crystal	space group	case	functional	remark	result
ordered BaLaCuSe$_{1.5}$S$_{1.5}$	#6	(001)-plane biaxial strain: +1.5%	PBEsol	doubtful	orientationally averaged effective hole mass (harmonic average) 1.484 m_e
Cd$_{3}$PbSeTe$_{3}$	#25	-	PBEsol	doubtful	orientationally averaged effective hole mass (harmonic average) 0.848 m_e
Bi$_{4}$Ni$_{3}$PtTi$_{3}$	#8	-	r2SCAN	-	orientationally averaged effective hole mass (harmonic average) 0.720 m_e
Bi$_{2}$GeTe$_{4}$	#166	-3.6% [11$\bar{2}$0] uniaxial strain, lateral dimensions fixed	TASK	-	orientationally averaged effective hole mass (harmonic average) 0.125 m_e
Sb2TeO6	Ccce	-	SCAN	-	orientationally averaged effective hole mass (harmonic average) 1.419 m_e; median optical transition energy 5.906 eV
AlBaCa$_{2}$FO$_{4}$	#140	-	PBEsol	doubtful	orientationally averaged effective hole mass (harmonic average) 1.978 m_e
As$_{3}$Ga$_{6}$InP$_{4}$	#160	-	PBEsol	-	orientationally averaged effective hole mass (harmonic average) 0.163 m_e
CClN	#129	-	optB88-vdW	doubtful	orientationally averaged effective hole mass (harmonic average) 5.522 m_e
gallium(III) selenide	#169	(10$\bar{1}$0)-plane biaxial strain: +1%	r2SCAN	-	orientationally averaged effective hole mass (harmonic average) 0.637 m_e; total energy per atom referenced to zero strain 1.123 meV/atom; average in-plane normal stress (+ tensile, − compressive) 0.813 GPa
KLiMg$_{3}$O$_{4}$	#8	-	PBEsol	-	orientationally averaged effective hole mass (harmonic average) 3.173 m_e
MgCu2SiSe4	Pmn21	-	PBEsol	-	orientationally averaged effective hole mass (harmonic average) 0.377 m_e
AlCuF$_{4}$	#215	at p = 4 GPa	PBEsol	doubtful	orientationally averaged effective hole mass (harmonic average) 7.977 m_e